Formula  Space group  Functional  Remark  ΔHf [eV/atom]
tetragonal ordered Sr1.5Ca0.5Mg  #123  GGA-PBEsol  -  -0.04
hexagonal Na3P2SbSr3  #189  SCAN  doubtful: it includes the strain energy of another functional's geometry  -0.95
tetragonal Cu2Nb  #139  LDA+SOC  doubtful: it includes the strain energy of another functional's geometry  0.08
monoclinic Nb5Ti  #12  PET-OMAD-S (machine-learned potential)  -  0.02
CdIn2S2Se2  C2  BLYP+D3(BJ)  -  -0.71
rhombohedral La2MgO6Zr  #146  mBEEF  -  -3.63
rhombohedral C2O6SrZn  #148  vdW-DF  doubtful: it includes the strain energy of another functional's geometry  -1.97
hexagonal AuInO2  #194  SCAN  -  -1.19
monoclinic BiNaS2  #6  DFT-LDA  doubtful: it includes the strain energy of another functional's geometry  -0.78
tetragonal RhYZr2  #99  HSE  doubtful: it relaxed to a cell whose proportions differ from the given one's by over 8%  -0.46
monoclinic AgCdInSe3  #8  GGA-PBEsol  -  -0.42
monoclinic AlAsGa2S3  #8  SevenNet-0 (machine-learned potential)  -  -0.66